- La2SnTe (space group I41/amd), (001) surface: DFT (r2SCAN) surface energy 0.5 J/m2
- Sn2Cd4Sr (space group P42/mnm), (2 1 1)-oriented surface: DFT (r2SCAN) (remark: on (211), C next to Cd and Sr, H to Sn and Sr) energy of CH4's fragments side by side in r2SCAN 0.94 eV
- Y2BaO4 (space group Pnma): DFT (r2SCAN) depth of the self-trapped hole's level 1.60 eV, hole self-trapping energy 0.463 eV
- Hf4SrN6 (space group C2/m), neutral missing nitrogen atom, N-rich: DFT (r2SCAN) formation energy 1.1 eV